## a-InGaZnO (In:Ga:Zn = 1:4:1), Ga atom (bonded to 4 O; 3.05 Å from the defect) at an O vacancy (charge +2; the missing O was bonded to 3 Ga; nearest metals Ga at 2.3 Å, Ga at 2.3 Å, Ga at 2.9 Å, Zn at 3.0 Å and Ga at 3.0 Å)
HSE06 on r2SCAN geometries results
remark: such values missed their lab check; a learned potential made the glass; includes a lasting rearrangement of the glass
quadrupole interaction constant C_Q of the ⁷¹Ga nucleus: -17.4 MHz

## cubic GaP, point defect Li<sub>Ga</sub>, net magnetization 1 μB (q = -1), 0 μB (q = -2)
HSE06 hybrid DFT results
configuration-coordinate difference ΔQ between the q = -1 and q = -2 equilibrium geometries: 1.88 amu^½ Å
maximum ionic displacement between the -1 and -2 charge states: 0.15 angstrom

## A-La<sub>2</sub>O<sub>3</sub>, Vac<sub>La</sub>-F<sub>O</sub> pair, charge -3, spin 1/2, on the O site with 4 La at a mean 2.39 Å, about Cs symmetry, nucleus: La with 6 O at 2.38 to 2.73 Å and 1 F at 2.48 Å, with the most spin, mean of 2 alike
HSE06 hybrid DFT results
remark: hardly checked against measurements for such a metal; the orbital term is left out, and may be large; the isotropic part lacks core polarization
¹³⁹La Fermi contact hyperfine coupling: -6.70 MHz
anisotropic ¹³⁹La hyperfine coupling constant b (A∥ = a + 2b): 5.63 MHz

## amorphous In-Zn oxide (In:Zn = 1:1), mean spectrum of 8 random O atoms, defect-free, quenched sample 5, 1 eV broadening, energy scale calibrated to ZnO's measured peak
r2SCAN with half a core hole results
remark: not checked against measurements; a learned potential made the glass
maximum cross-section σ<sub>max</sub> of the 1st of 2 O K-edge absorption peaks: 1.00 Mb
cross section at the 2nd of 2 maxima in the O K-edge NEXAFS: 0.89 Mb

## V_Ga near the interface of SiO<sub>2</sub> with the (1-100) face of GaN, d = 3.4 Å from interface 2 into GaN, NN: 4 N
HSE06 hybrid DFT results
remark: one site in one model; a broken-symmetry spin state; this method missed its lab check
Hubbard U of the defect level, U_eff, with q = 0 as the middle charge state: 0.78 eV

## Sc interstitial in a-La<sub>2</sub>O<sub>3</sub>, q = +3, mean over supercells
r2SCAN meta-GGA results
remark: a learned potential made the glass; a saddle is unconfirmed
atoms-in-molecules charge of Sc at the migration TS: 1.98 e
transition-state total magnetic moment for migration: 0.0 μ_B
NN distance of Sc (migration transition state, TS): 1.95 angstrom
glass strain energy at the top of the migration barrier: 9.24 eV

## Ir(111)-(2×2) with 0.25 ML of O in fcc sites, Br atom (bonded to 3 Ir of the surface; Br-surface Ir 2.60 to 2.62 Å) of reacted SiBr4 (split into Br2Si (on Ir and O) and 2 × Br (on Ir)), surface coverage 0.98 nm⁻²
r2SCAN on r2SCAN+rVV10 geometries results
remark: other products may be lower
atoms-in-molecules (AIM) charge on Br in the ground state: -0.17 e
QTAIM charge of Br in the presence of the core hole, including the hole's charge: 0.12 e
core-hole-induced increase in the adsorbate's Bader electron count (overestimates CT): 0.77

## F_i in a-Ga-Zn-O (Ga:Zn = 1:2), site where it relaxes to a fluoride ion in the -1 charge state, d(F–Zn) = 2.06, 2.12, 2.12 Å, E<sub>F</sub> = E<sub>C</sub>, μ_F = ½E(F<sub>2</sub>)
HSE06 (relaxed in HSE06) results
remark: a learned potential made the glass; not checked against measurements; one site in one model
E^f (q = -1): -3.69 eV

## the first transition state in the aqueous cleavage of the Si-H bond of SiH2(OH)-H by OH⁻, 3 further explicit waters, etchant at 1 mol/L, associative path; at this point: Si-O forms and H transfer
ωB97M-V/SMD//B3LYP-D4 results
bond order (Wiberg) of the Si–H linkage to the departing fragment: 0.89
IAO atomic charge at the Si centre: 1.03 e
IAO charge on the leaving H: -0.21 e
Wiberg bond index (WBI) for the incipient Si–O bond: 0.15

## amorphous In-Ga-Zn oxide (In:Ga:Zn = 10:1:1), O atom (of a hydroxyl; neighbours In at 2.17 Å (which has 6 O), In at 2.27 Å (5 O), Zn at 2.34 Å (5 O); H at 0.986 Å; 0.99 Å from the defect) at interstitial H (charge -1; as a hydroxyl; nearest metals Ga at 2.4 Å, In at 2.6 Å, In at 2.7 Å, In at 2.7 Å and In at 3.2 Å)
HSE06 on r2SCAN geometries results
remark: such values missed their lab check; a learned potential made the glass; metals trap two of the electrons, and in HSE06 such forms are almost never as stable as charge +1; includes a lasting rearrangement of the glass
¹⁷O C_Q: -5.32 MHz
η<sub>Q</sub>: 0.13

## Si(111), with one H on each top Si atom, etch step (*Si)3Si• + IF5(g) → (*Si)3SiF + IF4(g) (the dangling bond taking F from IF5), 1.15 nm² cell
r2SCAN+rVV10 results
remark: its k-points omit Γ, so the gap may be too wide
calculated E<sub>gap</sub> (thin slab, incl. surface states, before reaction): 1.10 eV
calculated E<sub>g</sub> of the thin slab at the TS, surface states included: 0.79 eV
calculated gap between the highest occupied and lowest unoccupied levels of the thin slab, surface states included, after the step and loss of any gaseous product: 1.42 eV

## RuO(CH<sub>2</sub>CHCHCH<sub>2</sub>)(a) → Ru(CH<sub>2</sub>CHCHCH<sub>2</sub>)(a) + O(a) on the Ru(10-15) surface with a preadsorbed oxygen density of 8.9 atoms/nm², slab area 1.35 × 10⁻¹⁴ cm² per cell
harmonic transition-state theory on RPBE//rev-vdW-DF2 results
remark: the layer rearranges into a higher form than its reference, and a lower one may exist; the search may have missed a lower arrangement of the layer
log10 of the forward rate coefficient in s⁻¹ at 200 °C: 1.0
log10 of the forward rate coefficient in s⁻¹ at 300 °C: 3.1
log10 of the forward rate coefficient in s⁻¹ at 400 °C: 4.6
300 °C reverse rate constant per site at unit coverages, log10(k/s⁻¹): -0.6

## a single Ti adatom at a B step (with a triangular microfacet) of Ag(111)
r2SCAN+rVV10 results
remark: this method missed its lab check on barriers; the adatom is metastable, as it's lower once it enters or rearranges the surface
upper-terrace surface diffusion activation energy, hop mechanism: 0.004 eV
ledge diffusion barrier, hopping at the foot of the step: 0.248 eV
energy barrier for an adatom at the upper step edge to hop down to the lower terrace: 0.585 eV
ESB for a descending hop (descent transition state relative to terrace transition state): 0.581 eV
energy barrier for an adatom at the upper step edge to descend by exchange with a step-edge atom: 0.060 eV
Ehrlich–Schwoebel barrier for exchange (step-descent saddle energy minus terrace saddle energy): 0.056 eV

## Ti<sub>3</sub>SiC<sub>2</sub> [No. 194], point defect Fe<sub>i</sub>
r2SCAN meta-GGA results
partial charge on iron from Bader analysis: -0.75 e
magnetic moment on the Fe atom: 1.58 μ_B
trace of the relaxation volume tensor: 9.5 Å3
shortest Fe-Si interatomic distance: 2.19 angstrom
shortest Fe-Ti interatomic distance: 2.49 angstrom

## monoclinic Ga<sub>2</sub>O<sub>3</sub>, point defect K<sub>Ga</sub>, charge +1, spin 3/2, on the Ga site with 4 O at a mean 1.84 Å, about C1 symmetry, nucleus: O with 3 Ga at 1.86 to 2.05 Å, 5.41 Å from the atom with the most spin
DD-PBE0 on HSE06 geometries results
remark: a lower, rearranged state exists
¹⁷O isotropic hyperfine coupling constant: -17.8 MHz
uniaxial hyperfine constant b of the oxygen-17 nucleus (A∥ = a + 2b): -11.3 MHz
¹⁷O nuclear quadrupole coupling e²Qq/h: 2.14 MHz
N↑ − N↓ in the atom's Voronoi cell: 0.197 electrons

## amorphous In-Ga-Zn oxide (In:Ga:Zn = 4:1:1), O atom (neighbours In at 2.04 Å (which has 5 O), In at 2.10 Å (5 O), In at 2.11 Å (5 O), In at 2.44 Å (7 O)), defect-free, quenched sample 7, rearranged to a lower form, 1 eV broadening, energy scale calibrated to ZnO's measured peak
LAK with a full core hole on r2SCAN geometries results
remark: such values missed their lab check; a learned potential made the glass
oxygen K-edge photoabsorption onset (defined by σ reaching 0.25 Mb): 531.79 eV
intensity-weighted mean energy of the O K-edge absorption (528–548 eV): 538.36 eV
position of the 1st of 2 absorption peaks at the O K edge: 533.3 eV
O K-edge NEXAFS peak energy (2nd peak out of 2): 539.1 eV

## a-InGaZnO (In:Ga:Zn = 3:2:1), Ga atom (bonded to 4 O at 1.83 to 1.93 Å), pristine, quenched model 3
HSE06 on r2SCAN geometries results
remark: such values missed their lab check; a learned potential made the glass
quadrupole interaction constant C_Q of the ⁷¹Ga nucleus: 22.0 MHz

## gaseous SiH(NSi2H6), name: (disilylamido)hydridosilicon
binary-encounter-Bethe (BEB) theory on Hartree-Fock orbitals with an ωB97M-V threshold results
remark: this method missed its lab check
total electron-impact ionization cross section at the peak: 13.6 Å²

## short-circuited Rh(111)/wurtzite Al<sub>0.86</sub>B<sub>0.14</sub>N(0001)/Rh(111) capacitor, 8 cation layers thick, ordered alloy with minority cations in zigzag chains, fcc Rh strained to match the film, abrupt interfaces, single domain
TASK on r2SCAN+rVV10 geometries results
remark: the same calculation in r2SCAN+rVV10 missed its lab check; includes any change in the interface's bonding
n-type SBH difference between polarization states (away from minus toward the electrode): 0.99 eV

## Zn<sub>4</sub>SeS<sub>3</sub> [No. 215], point defect Fe<sub>i</sub>, atomically ordered alloy
r2SCAN with HSE06 band edges results
remark: a lower state may be missing
E<sub>ZPL</sub> (electron capture, initial charge +2): 1.90 eV
Franck-Condon shift d<sub>FC</sub> for capture of an electron by a center of charge +2: 0.42 eV
average vibrational quantum for electron capture by a centre of charge +2: 24 meV
Huang–Rhys factor (lower bound) for electron capture in the +2 charge state: 17.6
classical ΔE<sub>b</sub> for nonradiative electron capture at charge +2: 1.31 eV
luminescence band width at room temperature for capture of an electron by the defect with charge +2: 0.36 eV

## monoclinic ZrO<sub>2</sub>, N<sub>O</sub>-Hf<sub>Zr</sub> pair, charge 0, spin 1/2, on the O site with 3 Zr at a mean 2.09 Å, about C1 symmetry, nucleus: N with 1 Hf at 2.11 Å and 2 Zr at 2.12 to 2.20 Å, part of the defect and with the most spin
PBEsol on HSE06 geometries results
remark: this charge is never the stable one
¹⁴N isotropic hyperfine coupling constant: 12.6 MHz
axial part b of the ¹⁴N hyperfine interaction (A∥ = a<sub>iso</sub> + 2b): 32.0 MHz
¹⁴N quadrupole coupling constant e²qQ/h: 6.15 MHz
N↑ − N↓ in the atom's Voronoi cell: 0.758 electrons

## restructured a-Si<sub>3</sub>N<sub>4</sub> with NH<sub>2</sub> and NH, one impact of a neutral 50 eV Ar atom, θ<sub>i</sub> = 0°, b = 1.32 Å from N at −3.1 Å and 1.86 Å from N at −2.8 Å relative to the top, T<sub>slab</sub> = 0 K
r2SCAN molecular dynamics results
remark: the slab is thin for this impact; one trajectory, not a mean; a learned potential made the glass
largest depth attained by Ar along the inward normal from the uppermost host atom (negative above it): 2.88 angstrom

## amorphous In-Zn oxide (In:Zn = 2:1), O atom (bonded to 2 In and 2 Zn at 1.95 to 2.24 Å), defect-free, quenched sample 5
HSE06 on r2SCAN geometries results
remark: such values missed their lab check; a learned potential made the glass
¹⁷O C_Q: 2.73 MHz

## Ni in place of one Mo atom 1.4 Å below the Mo(100) surface
rev-vdW-DF2 results
remark: this method missed its lab check on pure metals; reference state: run without spin, though it may be magnetic
segregation energy relative to the equivalent site 4.6 Å below the surface (negative if this site is favored): -0.38 eV

## interstitial H in amorphous Ga-Zn oxide (Ga:Zn = 2:1), 168-atom sample no. 8
DD-PBE0 + transition-state theory with r2SCAN prefactors results
remark: a learned potential made the glass; the activation energy is too high, to judge by measurements
common logarithm of the defect's diffusion coefficient in cm² s⁻¹, charge state +1, 200 °C: -14.6
common logarithm of the defect's diffusion coefficient in cm² s⁻¹, charge state +1, 300 °C: -12.3
common logarithm of the defect's diffusion coefficient in cm² s⁻¹, charge state +1, 400 °C: -10.7

## SiO<sub>2</sub>(101) (α-cristobalite, single SiOH: 4.9 nm⁻²), O atom (in C6H13O3V; bonded to C and V) of the adsorbed product of the step O-VO(OiPr)2* + H → O-VO(OiPr)(OCMe2)* + H2 (earlier: VO(OiPr)3 binds at O-H and loses OiPr as iPrOH), surface coverage 0.61 nm⁻²
r2SCAN ΔSCF on r2SCAN+rVV10 geometries results
remark: its lab check passed, but had no case like this; the product may have lower forms; less sure, as electrons probably drifted into a level that the hole pulls down
BE(O 1s) relative to E<sub>vac</sub> of the surface prior to adsorption (single-line experimental calibration): 538.19 eV
binding energy offset of the oxygen 1s photoemission peak from the substrate's own peak: 0.22 eV
relaxation contribution to the O 1s chemical shift with respect to the substrate peak: -0.66 eV

## amorphous ZrO2 on amorphous Al2O3, O atom (bonded to 2 Al at 1.73 to 1.76 Å with an angle of 115°; 3.3 Å from the defect's centre; 4.7 Å into the amorphous Al2O3 from the other interface) at an O vacancy (charge 0; 5.2 Å into the amorphous Al2O3 from the interface) in a stack
r2SCAN ΔSCF on HSE06 geometries results
remark: atoms' shifts narrowly missed their lab check; one small model of the interface; includes this model's interface dipole
ΔE<sub>B</sub>(O 1s) referenced to the average line position inside the a-ZrO<sub>2</sub> layer without the defect: 0.33 eV

## wurtzite GaN, N<sub>i</sub>-Sc<sub>Ga</sub> pair, charge -1, C1 symmetry, local vibrational mode: the 2nd highest of 5
r2SCAN meta-GGA results
remark: the structure may be metastable in r2SCAN
Δω<sub>harm</sub> (¹⁴N → ¹⁵N at the defect N): -10.0 cm^-1
¹⁴N → ¹⁵N isotope shift of the harmonic frequency for an N atom 1.45 Å from the defect N atom: -11.6 cm^-1

## surface reaction SiBrI<sub>2</sub>_ads → SiBrI_ads + I_ads on tetragonal MoSi<sub>2</sub>(110) terminated by both Mo and Si atoms
harmonic transition-state theory on r2SCAN+rVV10//rev-vdW-DF2 results
remark: the same calculation in rev-vdW-DF2 missed its lab check on barriers; further bonds break past the saddle
log10 of the forward rate coefficient in s⁻¹ at 200 °C: 10.8
log10 of the forward rate coefficient in s⁻¹ at 300 °C: 11.1
log10 of the forward rate coefficient in s⁻¹ at 400 °C: 11.3
300 °C reverse rate constant per site at unit coverages, log10(k/s⁻¹): 9.6

## a-InGaZnO (In:Ga:Zn = 1:2:1), O atom (bonded to 1 In, 2 Ga and 1 Zn; 3.41 Å from the defect) at an O vacancy (charge 0; the missing O was bonded to 1 In and 2 Ga; nearest metals Ga at 1.6 Å, In at 1.9 Å, Ga at 2.4 Å, Zn at 2.8 Å and In at 3.6 Å)
r2SCAN meta-GGA results
remark: not checked against measurements; a learned potential made the glass; with the core hole its sign may differ
initial-state O 1s core-level binding energy shift relative to the O average in the defect-free film: 0.35 eV
initial-state O 1s core-level binding energy shift relative to the same atom in the defect-free structure: -0.17 eV

## In<sub>2</sub>O<sub>3</sub> in the amorphous state, O atom (bonded to 4 In; 3.91 Å from the defect) at interstitial H (charge -1; as H on metal; nearest metals In at 1.9 Å, In at 2.0 Å, In at 2.9 Å, In at 3.3 Å and In at 3.4 Å)
HSE06 on r2SCAN geometries results
remark: such values missed their lab check; a learned potential made the glass; the structure isn't a minimum in HSE06; usually not the lowest form at this charge
¹⁷O C_Q: 2.31 MHz

## transition state for the gas-phase ligand-exchange reaction IrCl₃ + SiH₂Cl₂ → IrHCl₂ + SiHCl₃, reaction path with spin multiplicity 3, step 2 of 2
ωB97X-D3(BJ) results
interatomic distance R(Ir-Cl) for the bond cleaved during the reaction: 2.38 angstrom
Ir–Cl Mayer BO (bond cleaved in the reaction): 0.57
interatomic distance R(Si-H) for the bond cleaved during the reaction: 3.26 angstrom
Si–H Mayer BO (bond cleaved in the reaction): 0.00
d(Ir–H) for the bond formed by the reaction: 1.59 angstrom
Mayer bond order of the Ir–H bond formed in the reaction: 0.86